Within r2SCAN meta-GGA, the MgHf₅N₆ (10-1) surface (space group C2/m, No. 12) (MgHf₅N₆-terminated, with MgHf₅N₆ beneath) is found to have an out-of-plane displacement of outer nitrogen atoms (positive away from the slab centre) of 0.02 Å, an out-of-plane displacement of outer hafnium atoms (positive away from the slab centre) of -0.11 Å and an out-of-plane displacement of outer magnesium atoms (positive away from the slab centre) of 0.00 Å. the Heusler Ni₂HfGa (100) surface (terminated by half a layer of Ni, with HfGa beneath) was studied in r2SCAN meta-GGA, where its out-of-plane displacement of outer nickel atoms (positive away from the slab centre) equals -0.27 Å. the C₃H₉AsN₆O₄ (011) surface (space group P-1, No. 2) (H-terminated, with H₂O₂ beneath) was studied in r²SCAN+rVV10, where its out-of-plane displacement of outer hydrogen atoms (positive away from the slab centre) equals 0.03 Å. Within r2SCAN meta-GGA, the (311) surface of ZnAl2S4 (space group Fd-3m) (ending in half a plane of Al over 3 S) is found to have an out-of-plane displacement of outer aluminum atoms (positive away from the slab centre) of -0.87 Å. the Ti₂VPd (101) surface (space group P4/mmm, No. 123) (terminated by half a layer of V, with Ti beneath) was studied in r2SCAN meta-GGA, where its out-of-plane displacement of outer vanadium atoms (positive away from the slab centre) equals -0.21 Å. Within r2SCAN meta-GGA, the (101) surface of YCoGa5 (space group P4/mmm) (ending in half a plane of Y over Ga) is found to have an out-of-plane displacement of outer yttrium atoms (positive away from the slab centre) of -0.07 Å. the BaCdSbF (102) surface (space group P4/nmm, No. 129) (CdF-terminated, with Sb beneath) was studied in r²SCAN+rVV10, where its out-of-plane displacement of outer fluorine atoms (positive away from the slab centre) equals -0.15 Å and its out-of-plane displacement of outer cadmium atoms (positive away from the slab centre) equals -0.26 Å. Within r²SCAN+U, the Ba₂MnTaO₆ (101) surface (space group I4/mmm, No. 139) (terminated by half a layer of Mn, with BaO₂ beneath) is found to have an out-of-plane displacement of outer manganese atoms (positive away from the slab centre) of -0.59 Å. The (100) surface of A15 V3Au (space group Pm-3n) (ending in half a plane of V over V2Au) was studied in r2SCAN meta-GGA, where its out-of-plane displacement of outer vanadium atoms (positive away from the slab centre) equals -0.09 Å. the YBiO₄ (111) surface (space group P2/c, No. 13) (terminated by half a layer of O, with O, half a layer of O and O beneath) was studied in r2SCAN meta-GGA, where its out-of-plane displacement of outer oxygen atoms (positive away from the slab centre) equals -0.80 Å. the SrAu₂SiTe₄ (001) surface (space group I222, No. 23) (terminated by 2 Te, with SrAu₂Si beneath) was studied in r²SCAN+rVV10, where its out-of-plane displacement of outer tellurium atoms (positive away from the slab centre) equals 0.03 Å. Within r2SCAN meta-GGA, the SrRh₂Ga₂ (001) surface (space group Fddd, No. 70) (Rh-terminated, with SrGa₂ beneath) is found to have an out-of-plane displacement of outer rhodium atoms (positive away from the slab centre) of -0.16 Å. Within r²SCAN+U, the (001) surface of CrMoO4F (space group P4/nmm) (ending in CrO4F over 2 Mo) is found to have an out-of-plane displacement of outer chromium atoms (positive away from the slab centre) of -0.11 Å, an out-of-plane displacement of outer oxygen atoms (positive away from the slab centre) of 0.11 Å and an out-of-plane displacement of outer fluorine atoms (positive away from the slab centre) of -0.10 Å. the Ti₃AuAl₂ (131) surface (space group Cmmm, No. 65) (Ti₃AuAl₂-terminated, with Ti₃AuAl₂ beneath) was studied in r2SCAN meta-GGA, where its out-of-plane displacement of outer titanium atoms (positive away from the slab centre) equals -0.05 Å, its out-of-plane displacement of outer aluminum atoms (positive away from the slab centre) equals 0.05 Å and its out-of-plane displacement of outer gold atoms (positive away from the slab centre) equals -0.08 Å. the Hf₄ZrN₅ (100) surface (space group I4/m, No. 87) (HfN-terminated, with HfN and ZrN beneath) was studied in r2SCAN meta-GGA, where its out-of-plane displacement of outer nitrogen atoms (positive away from the slab centre) equals 0.01 Å and its out-of-plane displacement of outer hafnium atoms (positive away from the slab centre) equals -0.13 Å. Within r²SCAN+U, the (111) surface of ZnMo2O4 (space group Fd-3m) (ending in half a plane of Mo over Zn) is found to have an out-of-plane displacement of outer molybdenum atoms (positive away from the slab centre) of 0.10 Å. The (210) surface of pyrite-type MgTe2 (space group Pa-3) (ending in half a plane of Te over half a plane of Mg, half a plane of Te and Te) was studied in r²SCAN+rVV10, where its out-of-plane displacement of outer tellurium atoms (positive away from the slab centre) equals 0.00 Å. Within r2SCAN meta-GGA, the FePSe (010) surface (space group P2₁/c, No. 14) (PSe-terminated, with Fe beneath) is found to have an out-of-plane displacement of outer selenium atoms (positive away from the slab centre) of 0.10 Å and an out-of-plane displacement of outer phosphorus atoms (positive away from the slab centre) of -0.13 Å. Within r²SCAN+rVV10, the (10-1) surface of Mn2TaS6 (space group C2/m) (ending in 2 S over 4 S) is found to have an out-of-plane displacement of outer sulfur atoms (positive away from the slab centre) of 0.05 Å. Within r2SCAN meta-GGA, the (100) facet of dipotassium tetrafluoroberyllate (K₂BeF₄) (space group Pnma, No. 62) (terminated by K (out of KF), with F (out of KF), K, 3 F, Be, Be, 3 F, K, KF, KF and K beneath) is found to have an out-of-plane displacement of outer potassium atoms (positive away from the slab centre) of -0.08 Å. Within r2SCAN meta-GGA, the FeCo₆Al₅ (021) surface (space group Cmmm, No. 65) (terminated by half a layer of Al, with Co, Al, Co, Al, Co and Fe beneath) is found to have an out-of-plane displacement of outer aluminum atoms (positive away from the slab centre) of -0.14 Å. Within r2SCAN meta-GGA, the (010) facet of potassium chlorate(V) (KClO₃) (space group Pnma, No. 62) (O-terminated, with KClO beneath) is found to have an out-of-plane displacement of outer oxygen atoms (positive away from the slab centre) of -0.09 Å. Within r2SCAN meta-GGA, the Sr₂Au₄GaSi₃ (112) surface (space group P-4m2, No. 115) (AuSi-terminated, with Sr₂Au₂GaSi beneath) is found to have an out-of-plane displacement of outer gold atoms (positive away from the slab centre) of -0.39 Å and an out-of-plane displacement of outer silicon atoms (positive away from the slab centre) of -0.03 Å. The (110) surface of Cd2TeS (space group I-42d) (ending in Cd over TeS) was studied in r²SCAN+rVV10, where its out-of-plane displacement of outer cadmium atoms (positive away from the slab centre) equals -0.61 Å. the La₂Al₄O₉ (010) surface (space group Pbam, No. 55) (La-terminated, with 2 O and Al beneath) was studied in r2SCAN meta-GGA, where its out-of-plane displacement of outer lanthanum atoms (positive away from the slab centre) equals -0.01 Å. Within r2SCAN meta-GGA, the ZrRhSi (001) surface (space group Pnma, No. 62) (Rh-terminated, with Si beneath) is found to have an out-of-plane displacement of outer rhodium atoms (positive away from the slab centre) of -0.28 Å. the Sc₄CSb₂ (103) surface (space group I4/mmm, No. 139) (terminated by half a layer of Sc, with Sc and Sb beneath) was studied in r2SCAN meta-GGA, where its out-of-plane displacement of outer scandium atoms (positive away from the slab centre) equals -0.14 Å. Within r2SCAN meta-GGA, the Ti₃AlN (010) surface (space group Cmcm, No. 63) (terminated by half a layer of Al, with 2 Ti beneath) is found to have an out-of-plane displacement of outer aluminum atoms (positive away from the slab centre) of 0.05 Å. the TaMn₂B₄ (011) surface (space group Immm, No. 71) (terminated by half a layer of Ta, with Mn beneath) was studied in r2SCAN meta-GGA, where its out-of-plane displacement of outer tantalum atoms (positive away from the slab centre) equals -0.11 Å. the CuTi₂O₂(PO₄)₂ (100) surface (space group P2₁/c, No. 14) (terminated by half a layer of Cu, with O beneath) was studied in r2SCAN meta-GGA, where its out-of-plane displacement of outer copper atoms (positive away from the slab centre) equals -0.86 Å. Within r2SCAN meta-GGA, the γ-trisilicon tetranitride (100) surface (terminated by half a layer of Si, with Si₂N₄ beneath) is found to have an out-of-plane displacement of outer silicon atoms (positive away from the slab centre) of 0.15 Å. the Ho₃CuSiS₇ (11-20) surface (space group P6₃, No. 173) (terminated by Ho (out of HoS), with Ho, S (out of HoS) and S beneath) was studied in r2SCAN meta-GGA, where its out-of-plane displacement of outer holmium atoms (positive away from the slab centre) equals -0.62 Å.